DFT (LDA) gives Na8SeO3 [Pm-3m, cubic] a ΘD (elastic) of 392.6 K.
DFT-PBEsol predicts that HfAu2Zn [P4/mmm, tetragonal] has a lowest ω_opt(Γ) (< 0 if imaginary) of 71.82 1/cm, a phonon contribution to the basal-plane electrical resistivity at 300 K of 14.08 μΩ·cm, a phonon resistivity ρph parallel to c at T = 300 K of 21.41 μΩ·cm, an electron-phonon coupling strength λ of 0.562 and a conduction-electron mean free path at 300 K of 6.436 nm.
DFT-PBEsol gives SrCdO2 [P3_121, trigonal] (lattice fixed to that of SrZnO2) (remark: without LO-TO splitting) a highest optical phonon frequency at Γ of 665 1/cm.
DFT (r2SCAN) gives CaLa2GeN [P4/mmm] (remark: without LO-TO splitting) a highest optical phonon frequency at Γ of 338 1/cm.
DFT-PBEsol gives BeO [P42/mnm] a stiffness matrix element C33 of 459.0 GPa, a stiffness matrix element C44 of 128.7 GPa, a Poisson's ratio (Hill) of 0.240, a vL (polycrystal) of 11.38 km/s, a speed of sound (shear waves, polycrystal) of 6.652 km/s and a ΘD (elastic) of 1140 K. Measurements on BeO (P63mc) find a Debye temperature of 1173 K (approximate). Measurements on BeO (bromellite, P63mc) find a longitudinal speed of sound of 12.05 km/s (polycrystal, 298 K, ultrasonic interferometry). Measurements on BeO (hexagonal, P63mc) find a Poisson's ratio of 0.26 (ceramic, 99.5% pure). Measurements on BeO (wurtzite, P63mc) find a transverse speed of sound of 7.279 km/s (298 K, Hill average of single-crystal elastic constants, ultrasonic pulse).
DFT-PBEsol predicts that TaIrNiZn [I-4m2, tetragonal] has a bulk modulus B of 242 GPa.
SevenNet-l3i5 (machine-learned potential) predicts that Ti4Ag [I4/mmm, tetragonal] has a V/N of 17 Å³/atom.
PET-OMat-S (machine-learned potential) gives BaIn3Sb [I4mm, tetragonal] (remark: doubtful: it relaxed to a cell whose proportions differ from the given one's by over 8%) a max. Γ phonon freq. (computed cell) of 128.3 1/cm.
hybrid DFT (HSE06) predicts that ordered In0.25Al0.75As0.5Sb0.5 [R3m, rhombohedral] has a calculated smallest direct gap of 1.107 eV.
DFT (r2SCAN) gives KCuAgBiCl6 [R3, rhombohedral] a theoretical density of 3.586 g/cm^3, an average nearest-neighbour interatomic distance of 2.518 angstrom, a length of lattice vector a of 6.979 angstrom, a lattice constant c of 20.82 angstrom, an avg. distance from Cu to its 3 NNs of 2.230 angstrom and an avg. distance from Ag to its 3 NNs of 2.703 angstrom.
DFT (LDA) predicts that SeAs2O6F2 [P-3] has a me* of 0.64 m_e.
MACE-MPA-0 (machine-learned potential) predicts that Lu2Mn3NiGe4 [C222, orthorhombic] has a V/N of 16 Å³/atom.
DFT-PBEsol predicts that TaVMn4Ga2 [I4/mmm, tetragonal] (remark: doubtful) has a Poisson's ratio (Hill) of 0.287, a vL (polycrystal) of 5.875 km/s, a speed of sound (shear waves, polycrystal) of 3.212 km/s and a ΘD (elastic) of 459.8 K.
MS2 predicts that zirconium monosilicide [Fm-3m, cubic] has a D(E) averaged from about 0.2 eV below to about 0.2 eV above EF of 0.236 states/eV per atom, an average Fermi velocity of 4.529 10⁵ m/s and an energy per atom referenced to the Cmcm structure of 260.9 meV atom⁻¹.
hybrid DFT (HSE06) gives Ta3Mo2 [I4/mmm] a bulk modulus B of 233 GPa.
MACE-MPA-0+D3(BJ) (machine-learned potential) gives GeBiSe3 [P-31m, trigonal] a ΔEf of -0.4 eV per atom.